Relaxed structures from a DFT study of these cases:
- a layer of atomic O on the TiN(100) surface; 5.6 O atoms/nm²
- subsurface interstitial O under the TiN(100) surface
- inward diffusion of O at the TiN(100) surface
- outward diffusion of O at the TiN(100) surface
- the transition state for diffusion of O into the TiN(100) surface

They can include metastable forms, forms that only their symmetry keeps from distorting, and reference structures, such as a clean host or a free molecule. Many lattices were held, and may come from another functional. Learned potentials proposed many of the starting structures, and made any amorphous part.

A slab (48 N, 4 O and 48 Ti atoms), relaxed in rev-vdW-DF2 with the first 32 atoms held:
100
Lattice="8.4645 0 0 0 8.4645 0 0 0 24.1" pbc="T T F"
N 0 0 5.5
Ti 2.116 0 5.5
N 4.232 0 5.5
Ti 6.348 0 5.5
Ti 0 2.116 5.5
N 2.116 2.116 5.5
Ti 4.232 2.116 5.5
N 6.348 2.116 5.5
N 0 4.232 5.5
Ti 2.116 4.232 5.5
N 4.232 4.232 5.5
Ti 6.348 4.232 5.5
Ti 0 6.348 5.5
N 2.116 6.348 5.5
Ti 4.232 6.348 5.5
N 6.348 6.348 5.5
Ti 0 0 7.616
N 2.116 0 7.616
Ti 4.232 0 7.616
N 6.348 0 7.616
N 0 2.116 7.616
Ti 2.116 2.116 7.616
N 4.232 2.116 7.616
Ti 6.348 2.116 7.616
Ti 0 4.232 7.616
N 2.116 4.232 7.616
Ti 4.232 4.232 7.616
N 6.348 4.232 7.616
N 0 6.348 7.616
Ti 2.116 6.348 7.616
N 4.232 6.348 7.616
Ti 6.348 6.348 7.616
Ti 2.145 0.002 9.686
Ti 6.331 0.017 9.743
N 8.462 0.002 9.736
Ti 4.223 2.116 9.742
Ti 8.454 2.151 9.726
Ti 2.113 4.216 9.725
Ti 0.008 6.334 9.736
N 2.12 6.327 9.712
Ti 4.237 6.339 9.743
N 6.348 6.349 9.732
N 4.252 8.459 9.742
N 2.113 2.116 9.756
N 6.332 2.123 9.751
N 4.23 4.233 9.765
Ti 6.339 4.231 9.756
N 8.459 4.247 9.751
N 2.287 8.302 11.605
N 8.332 2.268 11.725
Ti 8.435 8.431 11.749
Ti 2.13 6.355 11.828
N 6.375 0.006 11.875
Ti 2.105 2.095 11.886
N 4.21 2.117 11.878
Ti 6.342 2.125 11.922
N 2.115 4.214 11.859
Ti 4.218 4.236 11.943
N 6.335 4.255 11.869
Ti 8.462 4.282 11.93
N 4.248 6.338 11.865
N 0.007 6.38 11.876
Ti 6.351 6.368 11.863
Ti 4.261 8.456 11.936
O 1.064 0.911 12.981
Ti 4.14 2.131 14.036
Ti 6.364 4.311 14
N 6.34 6.349 14.002
N 2.103 6.381 13.985
Ti 4.216 6.369 14.026
Ti 6.339 8.4 14.04
N 4.206 0.01 14.089
Ti 0.062 2.107 14.078
N 6.368 2.126 14.083
N 8.463 4.224 14.073
Ti 2.113 4.279 14.06
N 4.24 4.252 14.055
Ti 0.004 6.357 14.081
N 2.224 2.287 14.222
Ti 2.105 8.387 14.234
N 8.332 8.354 14.448
Ti 6.331 2.161 16.048
Ti 4.227 4.276 16.044
Ti 0.015 4.269 16.071
Ti 4.276 8.461 16.094
N 4.274 2.143 16.187
N 8.422 2.154 16.18
N 6.341 4.223 16.156
N 2.125 4.283 16.168
N 8.454 6.326 16.233
N 4.233 6.359 16.152
N 2.123 8.46 16.212
N 6.313 0.028 16.258
Ti 8.389 8.428 16.273
Ti 2.129 2.145 16.675
Ti 6.321 6.313 16.721
Ti 2.132 6.352 16.762
O 2.092 2.147 18.32
O 6.3 6.277 18.363
O 2.157 6.356 18.401

A slab (48 N, 4 O and 48 Ti atoms), relaxed in rev-vdW-DF2 with the first 32 atoms held:
100
Lattice="8.4645 0 0 0 8.4645 0 0 0 24.1" pbc="T T F"
N 0 0 5.5
Ti 2.116 0 5.5
N 4.232 0 5.5
Ti 6.348 0 5.5
Ti 0 2.116 5.5
N 2.116 2.116 5.5
Ti 4.232 2.116 5.5
N 6.348 2.116 5.5
N 0 4.232 5.5
Ti 2.116 4.232 5.5
N 4.232 4.232 5.5
Ti 6.348 4.232 5.5
Ti 0 6.348 5.5
N 2.116 6.348 5.5
Ti 4.232 6.348 5.5
N 6.348 6.348 5.5
Ti 0 0 7.616
N 2.116 0 7.616
Ti 4.232 0 7.616
N 6.348 0 7.616
N 0 2.116 7.616
Ti 2.116 2.116 7.616
N 4.232 2.116 7.616
Ti 6.348 2.116 7.616
Ti 0 4.232 7.616
N 2.116 4.232 7.616
Ti 4.232 4.232 7.616
N 6.348 4.232 7.616
N 0 6.348 7.616
Ti 2.116 6.348 7.616
N 4.232 6.348 7.616
Ti 6.348 6.348 7.616
Ti 2.118 0.003 9.729
Ti 6.346 0.009 9.744
N 2.115 2.115 9.715
Ti 4.232 2.108 9.739
N 6.347 2.117 9.74
Ti 8.463 2.117 9.735
N 0.001 4.234 9.745
Ti 2.121 4.229 9.723
N 4.233 4.232 9.747
Ti 6.345 4.225 9.735
Ti 0.003 6.348 9.722
N 2.116 6.348 9.715
N 6.348 6.348 9.714
Ti 4.229 6.353 9.725
N 0.001 8.463 9.745
N 4.232 8.462 9.744
N 6.348 0.001 11.837
N 0.006 2.116 11.825
Ti 2.116 2.116 11.816
N 4.231 2.113 11.844
N 2.118 4.234 11.832
N 6.349 4.235 11.832
N 0.004 6.349 11.826
Ti 2.112 6.348 11.803
N 4.229 6.351 11.827
Ti 6.353 6.356 11.812
N 2.118 8.461 11.836
Ti 6.348 2.112 11.888
Ti 0.006 4.239 11.887
Ti 4.23 4.234 11.905
Ti 0.002 8.459 11.883
Ti 4.232 8.458 11.879
Ti 0.088 2.118 13.932
N 2.123 2.116 13.937
Ti 4.147 2.111 13.95
Ti 6.351 4.321 13.939
N 2.113 6.345 13.912
N 6.35 6.35 13.932
Ti 6.327 8.385 13.948
N 8.462 0 13.981
N 6.358 2.123 13.993
N 0.005 4.235 13.987
Ti 2.125 4.24 13.984
N 4.236 4.23 13.993
Ti 0.029 6.347 13.963
Ti 4.204 6.34 13.952
Ti 2.125 8.448 13.988
N 4.227 8.459 14.008
Ti 6.43 2.146 15.93
N 8.452 2.112 16.045
Ti 0.012 4.261 15.971
Ti 4.241 4.307 15.968
Ti 0.009 8.439 15.958
Ti 4.196 8.395 16.039
N 6.35 0.033 16.073
N 4.332 2.197 16.142
N 2.121 4.229 16.085
N 6.374 4.232 16.07
N 0.003 6.351 16.071
N 4.221 6.377 16.076
N 2.059 8.436 16.059
Ti 2.081 6.342 16.643
Ti 6.372 6.368 16.599
Ti 2.024 2.145 16.794
O 3.923 1.427 17.332
O 6.363 6.355 18.239
O 1.516 2.362 18.337
O 2.093 6.358 18.282

A slab (48 N, 4 O and 48 Ti atoms), relaxed in rev-vdW-DF2 with the first 32 atoms held:
100
Lattice="8.4645 0 0 0 8.4645 0 0 0 24.1" pbc="T T F"
N 0 0 5.5
Ti 2.116 0 5.5
N 4.232 0 5.5
Ti 6.348 0 5.5
Ti 0 2.116 5.5
N 2.116 2.116 5.5
Ti 4.232 2.116 5.5
N 6.348 2.116 5.5
N 0 4.232 5.5
Ti 2.116 4.232 5.5
N 4.232 4.232 5.5
Ti 6.348 4.232 5.5
Ti 0 6.348 5.5
N 2.116 6.348 5.5
Ti 4.232 6.348 5.5
N 6.348 6.348 5.5
Ti 0 0 7.616
N 2.116 0 7.616
Ti 4.232 0 7.616
N 6.348 0 7.616
N 0 2.116 7.616
Ti 2.116 2.116 7.616
N 4.232 2.116 7.616
Ti 6.348 2.116 7.616
Ti 0 4.232 7.616
N 2.116 4.232 7.616
Ti 4.232 4.232 7.616
N 6.348 4.232 7.616
N 0 6.348 7.616
Ti 2.116 6.348 7.616
N 4.232 6.348 7.616
Ti 6.348 6.348 7.616
N 0 0 9.747
Ti 2.119 0.005 9.723
Ti 6.345 0.01 9.736
N 2.115 2.115 9.714
N 6.349 2.117 9.739
Ti 8.459 2.116 9.741
N 0.001 4.233 9.745
Ti 2.119 4.226 9.729
N 4.233 4.235 9.741
Ti 6.346 4.224 9.737
Ti 0.001 6.349 9.723
N 2.117 6.348 9.716
Ti 4.232 6.347 9.727
N 6.348 6.349 9.714
N 4.231 8.462 9.744
Ti 4.237 2.117 9.76
N 6.347 -0.001 11.837
N 0.001 2.117 11.834
Ti 2.101 2.117 11.818
N 4.229 2.115 11.838
N 2.119 4.233 11.836
N 6.35 4.238 11.834
N 0.003 6.349 11.824
Ti 2.11 6.343 11.807
N 4.231 6.344 11.824
Ti 6.357 6.353 11.811
N 2.116 8.46 11.83
Ti 6.36 2.117 11.881
Ti 0.009 4.24 11.883
Ti 4.229 4.24 11.883
Ti -0.001 8.459 11.891
Ti 4.232 8.451 11.89
Ti 0.069 2.118 13.934
N 2.121 2.115 13.943
Ti 4.165 2.112 13.865
N 2.119 6.343 13.909
Ti 4.22 6.337 13.938
N 6.357 6.356 13.918
N 8.462 0.004 13.99
N 6.34 2.123 14.034
N 0.011 4.241 13.978
Ti 2.15 4.243 13.989
N 4.24 4.219 14.023
Ti 6.337 4.3 13.961
Ti 0.027 6.361 13.951
Ti 2.124 8.446 13.979
Ti 6.329 8.417 13.969
N 4.226 8.453 14.001
Ti 0.004 4.295 15.953
N 6.466 4.323 16.01
Ti 4.188 8.292 15.981
Ti 0.011 8.419 15.968
N 6.33 0.033 16.083
O 4.038 1.97 16.096
Ti 6.422 2.147 16.052
N 8.423 2.125 16.094
N 2.129 4.224 16.089
Ti 4.24 4.292 16.068
N 4.235 6.326 16.093
N 0.021 6.366 16.075
N 2.1 8.438 16.08
Ti 6.395 6.359 16.608
Ti 1.97 2.107 16.664
Ti 2.082 6.327 16.653
N 4.863 2.723 17.146
O 6.376 6.345 18.249
O 1.903 2.05 18.296
O 2.116 6.338 18.291

A slab (48 N, 4 O and 48 Ti atoms), relaxed in rev-vdW-DF2 with the first 32 atoms held:
100
Lattice="8.4645 0 0 0 8.4645 0 0 0 24.1" pbc="T T F"
N 0 0 5.5
Ti 2.116 0 5.5
N 4.232 0 5.5
Ti 6.348 0 5.5
Ti 0 2.116 5.5
N 2.116 2.116 5.5
Ti 4.232 2.116 5.5
N 6.348 2.116 5.5
N 0 4.232 5.5
Ti 2.116 4.232 5.5
N 4.232 4.232 5.5
Ti 6.348 4.232 5.5
Ti 0 6.348 5.5
N 2.116 6.348 5.5
Ti 4.232 6.348 5.5
N 6.348 6.348 5.5
Ti 0 0 7.616
N 2.116 0 7.616
Ti 4.232 0 7.616
N 6.348 0 7.616
N 0 2.116 7.616
Ti 2.116 2.116 7.616
N 4.232 2.116 7.616
Ti 6.348 2.116 7.616
Ti 0 4.232 7.616
N 2.116 4.232 7.616
Ti 4.232 4.232 7.616
N 6.348 4.232 7.616
N 0 6.348 7.616
Ti 2.116 6.348 7.616
N 4.232 6.348 7.616
Ti 6.348 6.348 7.616
N 0 -0.001 9.746
Ti 2.117 0.003 9.723
Ti 6.347 0.008 9.737
N 2.115 2.116 9.713
N 6.348 2.117 9.739
Ti 8.458 2.119 9.739
N 0 4.234 9.746
Ti 2.119 4.229 9.727
N 4.232 4.233 9.744
Ti 6.345 4.224 9.743
N 2.116 6.348 9.714
Ti 4.235 6.346 9.73
N 6.349 6.349 9.716
Ti 8.463 6.347 9.722
N 4.232 8.462 9.743
Ti 4.237 2.118 9.75
N 6.348 -0.001 11.834
N 0.001 2.118 11.834
Ti 2.104 2.117 11.813
N 4.227 2.117 11.835
N 2.122 4.234 11.83
N 6.348 4.235 11.848
N 0.003 6.348 11.827
Ti 2.115 6.346 11.805
N 4.233 6.345 11.828
Ti 6.354 6.352 11.817
N 2.116 8.461 11.822
Ti 6.356 2.118 11.882
Ti 0.004 4.238 11.896
Ti 4.233 4.241 11.887
Ti 0.001 8.461 11.887
Ti 4.231 8.45 11.881
Ti 0.058 2.123 13.941
N 2.117 2.111 13.927
Ti 4.161 2.116 13.908
Ti 6.338 4.285 13.947
N 2.119 6.346 13.905
Ti 4.223 6.331 13.948
N 6.354 6.347 13.938
Ti 6.338 8.414 13.95
N 8.463 0.004 13.984
N 6.346 2.118 14.025
N 0.007 4.239 13.992
Ti 2.134 4.246 13.967
N 4.236 4.225 14.023
Ti 0.018 6.352 13.963
Ti 2.117 8.441 13.952
N 4.228 8.453 13.978
O 4.124 1.995 15.971
Ti 0.087 4.294 15.964
Ti 0.038 8.444 15.963
Ti 4.176 8.38 15.95
N 6.348 0.053 16.079
Ti 6.417 2.1 16.057
N 8.453 2.117 16.094
N 2.148 4.236 16.084
Ti 4.217 4.322 16.075
N 0.031 6.374 16.065
N 4.235 6.355 16.095
N 2.115 8.447 16.063
N 6.455 4.322 16.163
Ti 2.085 2.095 16.583
Ti 2.106 6.366 16.646
Ti 6.392 6.446 16.632
N 5.743 3.607 17.149
O 2.173 2.082 18.218
O 2.1 6.367 18.284
O 6.44 6.516 18.266

A slab (48 N, 4 O and 48 Ti atoms), relaxed in rev-vdW-DF2 with the first 32 atoms held:
100
Lattice="8.4645 0 0 0 8.4645 0 0 0 24.1" pbc="T T F"
N 0 0 5.5
Ti 2.116 0 5.5
N 4.232 0 5.5
Ti 6.348 0 5.5
Ti 0 2.116 5.5
N 2.116 2.116 5.5
Ti 4.232 2.116 5.5
N 6.348 2.116 5.5
N 0 4.232 5.5
Ti 2.116 4.232 5.5
N 4.232 4.232 5.5
Ti 6.348 4.232 5.5
Ti 0 6.348 5.5
N 2.116 6.348 5.5
Ti 4.232 6.348 5.5
N 6.348 6.348 5.5
Ti 0 0 7.616
N 2.116 0 7.616
Ti 4.232 0 7.616
N 6.348 0 7.616
N 0 2.116 7.616
Ti 2.116 2.116 7.616
N 4.232 2.116 7.616
Ti 6.348 2.116 7.616
Ti 0 4.232 7.616
N 2.116 4.232 7.616
Ti 4.232 4.232 7.616
N 6.348 4.232 7.616
N 0 6.348 7.616
Ti 2.116 6.348 7.616
N 4.232 6.348 7.616
Ti 6.348 6.348 7.616
Ti 2.119 0.003 9.734
N 4.233 -0.001 9.745
Ti 6.348 0.001 9.739
Ti 0.004 2.117 9.744
N 2.116 2.118 9.728
N 6.351 2.114 9.728
N 0 4.233 9.746
Ti 2.112 4.232 9.735
N 4.231 4.233 9.708
Ti 6.351 4.23 9.744
Ti 0 6.347 9.734
N 2.116 6.349 9.721
N 6.347 6.348 9.728
Ti 4.23 6.353 9.736
N 0 0 9.759
Ti 4.231 2.112 9.756
N 2.121 0.001 11.845
N 0.005 2.117 11.849
Ti 2.108 2.118 11.842
N 4.237 2.118 11.835
Ti 6.367 2.108 11.847
N 2.115 4.235 11.84
Ti 4.241 4.234 11.802
N 6.344 4.227 11.838
N 4.23 6.348 11.844
Ti 6.351 6.346 11.84
N 8.463 6.346 11.844
Ti 2.107 6.354 11.826
N 6.349 8.46 11.849
Ti 8.45 4.235 11.89
Ti 0.004 8.46 11.917
Ti 4.234 8.462 11.887
Ti 4.231 2.19 13.906
N 4.217 4.235 13.923
N 2.109 6.356 13.935
Ti 2.122 0.001 13.991
N 4.24 0 13.984
Ti 0.03 2.106 13.969
N 2.131 2.13 14
N 6.363 2.099 13.991
Ti 2.177 4.245 13.993
Ti 6.26 4.225 13.971
N 8.447 4.23 13.986
Ti 4.219 6.281 13.991
N 6.338 6.338 13.985
Ti 8.462 6.351 13.975
Ti 6.361 8.446 13.984
N 0.012 8.458 14.024
O 4.287 2.064 15.919
Ti 8.449 4.262 15.946
Ti 4.225 8.429 15.948
N 6.31 4.171 15.992
N 1.964 4.263 15.968
N 4.222 6.493 15.989
Ti 0.048 8.413 16.008
N 2.151 0.035 16.108
N 8.422 6.331 16.116
N 6.357 8.429 16.125
N 0.061 2.127 16.156
Ti 6.478 2.065 16.349
Ti 2.266 2.351 16.46
Ti 6.197 6.205 16.461
Ti 2.177 6.287 16.542
Ti 4.862 3.831 17.585
O 3.058 2.904 17.932
N 5.965 2.526 18.047
O 5.685 5.541 18.046
O 2.316 6.151 18.18

A slab (48 N, 4 O and 48 Ti atoms), relaxed in rev-vdW-DF2 with the first 32 atoms held:
100
Lattice="8.4645 0 0 0 8.4645 0 0 0 24.1" pbc="T T F"
N 0 0 5.5
Ti 2.116 0 5.5
N 4.232 0 5.5
Ti 6.348 0 5.5
Ti 0 2.116 5.5
N 2.116 2.116 5.5
Ti 4.232 2.116 5.5
N 6.348 2.116 5.5
N 0 4.232 5.5
Ti 2.116 4.232 5.5
N 4.232 4.232 5.5
Ti 6.348 4.232 5.5
Ti 0 6.348 5.5
N 2.116 6.348 5.5
Ti 4.232 6.348 5.5
N 6.348 6.348 5.5
Ti 0 0 7.616
N 2.116 0 7.616
Ti 4.232 0 7.616
N 6.348 0 7.616
N 0 2.116 7.616
Ti 2.116 2.116 7.616
N 4.232 2.116 7.616
Ti 6.348 2.116 7.616
Ti 0 4.232 7.616
N 2.116 4.232 7.616
Ti 4.232 4.232 7.616
N 6.348 4.232 7.616
N 0 6.348 7.616
Ti 2.116 6.348 7.616
N 4.232 6.348 7.616
Ti 6.348 6.348 7.616
N 0.002 0 9.748
N 2.115 2.116 9.708
Ti 4.236 2.125 9.741
N 6.348 2.114 9.738
Ti 8.46 2.121 9.731
N 0 4.232 9.746
Ti 2.111 4.243 9.733
N 4.231 4.234 9.723
Ti 0 6.342 9.747
Ti 4.231 6.338 9.741
N 6.349 6.347 9.739
N 2.116 6.35 9.738
Ti 2.109 8.457 9.72
N 4.231 8.462 9.719
Ti 6.357 8.46 9.743
Ti 6.352 4.234 9.752
N 0 2.116 11.828
Ti 2.122 2.097 11.798
N 4.232 2.11 11.823
N 2.113 4.244 11.839
Ti 4.222 4.244 11.833
N 6.343 4.231 11.842
N 0.002 6.345 11.845
Ti 4.223 8.452 11.781
N 2.13 -0.001 11.859
Ti 6.343 2.101 11.872
Ti 0.002 4.229 11.885
Ti 2.13 6.374 11.858
N 4.23 6.355 11.871
Ti 6.334 6.355 11.876
Ti 0.016 8.463 11.884
N 6.343 8.46 11.852
Ti 0.096 2.108 13.936
N 2.131 2.118 13.896
Ti 4.156 2.196 13.915
O 4.236 8.456 13.884
N 0.025 0.005 14.005
N 6.345 2.094 13.957
Ti 2.145 4.215 13.991
N 4.217 4.241 14.004
N 8.459 4.224 13.982
Ti 6.29 4.27 13.955
N 6.335 6.335 14.041
Ti 0.01 6.358 13.95
N 2.12 6.389 14.007
Ti 6.367 8.388 13.995
Ti 2.128 0.047 14.119
Ti 4.216 6.28 14.062
N 4.343 2.094 15.874
Ti 6.346 2.063 15.894
N 6.487 0.004 16.003
Ti 8.456 0.105 15.994
Ti 0.021 4.131 15.951
N 2.01 4.376 15.962
N 8.369 2.125 16.064
N 6.359 4.177 16.077
N 4.223 6.298 16.09
N 8.447 6.325 16.124
N 2.021 8.458 16.083
Ti 6.406 6.262 16.273
Ti 2.017 6.353 16.312
Ti 3.993 3.991 16.451
Ti 3.187 1.425 17.194
N 3.304 3.137 17.887
Ti 4.244 6.994 17.906
O 5.958 6.329 18.083
O 2.519 6.355 18.104
O 4.204 0.319 18.233

A slab (48 N, 4 O and 48 Ti atoms), relaxed in rev-vdW-DF2 with the first 32 atoms held:
100
Lattice="8.4645 0 0 0 8.4645 0 0 0 24.1" pbc="T T F"
N 0 0 5.5
Ti 2.116 0 5.5
N 4.232 0 5.5
Ti 6.348 0 5.5
Ti 0 2.116 5.5
N 2.116 2.116 5.5
Ti 4.232 2.116 5.5
N 6.348 2.116 5.5
N 0 4.232 5.5
Ti 2.116 4.232 5.5
N 4.232 4.232 5.5
Ti 6.348 4.232 5.5
Ti 0 6.348 5.5
N 2.116 6.348 5.5
Ti 4.232 6.348 5.5
N 6.348 6.348 5.5
Ti 0 0 7.616
N 2.116 0 7.616
Ti 4.232 0 7.616
N 6.348 0 7.616
N 0 2.116 7.616
Ti 2.116 2.116 7.616
N 4.232 2.116 7.616
Ti 6.348 2.116 7.616
Ti 0 4.232 7.616
N 2.116 4.232 7.616
Ti 4.232 4.232 7.616
N 6.348 4.232 7.616
N 0 6.348 7.616
Ti 2.116 6.348 7.616
N 4.232 6.348 7.616
Ti 6.348 6.348 7.616
Ti 0 2.123 9.735
N 2.116 2.117 9.718
Ti 4.233 2.116 9.739
N 6.349 2.114 9.718
N 0 4.235 9.74
Ti 2.113 4.241 9.74
N 4.231 4.233 9.73
N 6.347 6.346 9.747
N 0.001 8.463 9.718
Ti 2.12 8.46 9.727
N 4.234 8.462 9.74
Ti 6.35 4.235 9.758
Ti 4.234 6.346 9.765
Ti 8.462 6.342 9.765
N 2.116 6.351 9.752
Ti 6.346 8.456 9.757
Ti 2.135 2.086 11.816
N 4.232 2.107 11.835
Ti 6.328 2.096 11.824
N 8.463 2.114 11.815
N 2.11 4.241 11.847
Ti 4.216 4.247 11.847
Ti 4.208 8.448 11.825
Ti 0.037 8.457 11.822
N 6.353 8.459 11.848
N 2.128 0.003 11.873
Ti 0.009 4.236 11.875
N 6.345 4.226 11.85
N 0.001 6.347 11.862
Ti 2.134 6.386 11.895
N 4.229 6.352 11.897
Ti 6.33 6.356 11.895
Ti 0.011 2.108 13.919
N 2.133 2.095 13.907
N 6.333 2.082 13.903
Ti 6.324 4.182 13.947
N 0.009 0.003 13.973
Ti 6.464 0.021 13.956
Ti 4.218 2.202 13.968
Ti 2.119 4.199 13.986
N 4.219 4.215 14.02
N 8.456 4.229 13.979
Ti 8.449 6.367 13.968
Ti 4.233 6.226 14.077
N 6.32 6.343 14.064
N 2.129 6.42 14.057
Ti 1.99 0.062 14.227
O 6.482 0.004 15.875
N 4.425 1.985 15.871
N 8.332 2.17 15.898
Ti 0.042 4.114 15.946
N 1.999 4.363 15.972
N 4.235 6.288 16.106
N 1.924 0.044 16.173
N 6.358 4.14 16.167
N 8.412 6.295 16.162
Ti 6.385 6.096 16.307
Ti 1.991 6.33 16.314
Ti 4.028 3.95 16.394
Ti 8.359 0.212 16.563
Ti 6.45 1.972 16.584
Ti 3.223 1.379 17.175
N 3.373 3.116 17.846
N 7.446 1.094 17.883
Ti 4.237 6.93 17.938
O 2.493 6.339 18.105
O 5.963 6.296 18.098
O 4.245 0.262 18.192
